Computed values

Formula; Symmetry; System; Theory; Remark; Result
TiWO5; I4/m; -; r2SCAN+rVV10; -; "density 5.73 g/cm³; energy above competing phases 56 meV/atom; cohesive energy 6.66 eV/atom"
Sr5ZnP4; Pnma; spin-paired calculation; r2SCAN meta-GGA; -; formation energy -1.22 eV/atom
Mn22GaB6; Fm-3m; -; r2SCAN meta-GGA; -; bulk modulus 108 GPa
yttrium orthoaluminate perovskite; -; -; an optimally tuned hybrid with spin-orbit coupling; -; calculated band gap 8.46 eV
HfNbNi2; R-3m; -; r2SCAN meta-GGA; -; "density 10.92 g/cm³; energy above competing phases 101 meV/atom; cohesive energy 5.80 eV/atom; states at Fermi level 0.89 per eV per atom"
ordered Mg0.25Zn0.75S; R3c; -; r2SCAN meta-GGA; -; "density 4.13 g/cm³; energy above competing phases 220 meV/atom; cohesive energy 3.18 eV/atom"
NiTiTe4; P-3m1; -; r2SCAN+rVV10; -; "density 6.82 g/cm³; energy above competing phases 3 meV/atom; cohesive energy 3.84 eV/atom; states at Fermi level 0.49 per eV per atom"
YNi2F7; Cmc21; -; the learned potential PET-OMATPES, at its own relaxed structure and not DFT's; -; "volume in a learned potential, at its own relaxed structure 11.33 Å³ per atom; formation energy in a learned potential, at its own relaxed structures -3.036 eV per atom; energy above rivals in a learned potential, at its own relaxed structures 114 meV per atom"
Y2Cu3; Cmcm; -; r2SCAN meta-GGA; -; "shear modulus 17.3 GPa; Young's modulus 48.3 GPa"
Y2CoNi; I41md; transition: Néel; r2SCAN fit to orders, Monte Carlo; -; Néel temperature by the fit to orders 377 K
Cs2NiFeO4; R-3; -; r2SCAN+U; -; calculated least direct gap 2.04 eV
(0001) Li5SbSe surface; P63/mmc; -; r2SCAN meta-GGA; -; surface energy 0.35 J/m2
(130) LuMn4C4 surface; I4/m; -; r2SCAN meta-GGA; -; work function 3.83 eV
InMoO4(O2); C2/c; -; r2SCAN+rVV10; -; "density 3.82 g/cm³; energy above competing phases 192 meV/atom; cohesive energy 4.68 eV/atom"
Hf3P2S3; R-3m; -; r2SCAN+rVV10; -; calculated least direct gap 1.63 eV
Ti4N; Cmce; -; r2SCAN meta-GGA; -; net magnetic moment 0.00 μB/atom
(110) Mn2PdGa8 surface; P4/mmm; -; r2SCAN meta-GGA; -; work function 4.05 eV
(100) LiCr4Se5 surface; I4/m; -; r2SCAN+rVV10; -; work function 4.45 eV
IrO(AsO4); P212121; -; r2SCAN+rVV10; -; "density 6.51 g/cm³; energy above competing phases 128 meV/atom; cohesive energy 4.49 eV/atom"
simple cubic bismuth; -; -; r2SCAN+rVV10; -; formation energy 0.05 eV/atom
ScZrMn3Ga; P63mc; -; r2SCAN meta-GGA; -; "density 6.08 g/cm³; energy above competing phases 30 meV/atom; cohesive energy 4.01 eV/atom; states at Fermi level 0.57 per eV per atom"
Zn3TeSe2O4; P21; -; r2SCAN+rVV10; -; formation energy -1.12 eV/atom
(130) BiTaCl8 surface; C2/c; -; r2SCAN+rVV10; perhaps lowered by a distortion; surface energy 0.07 J/m2
hexagonal Pd2Ge; -; -; GGA-PBEsol; -; formation energy -0.58 eV/atom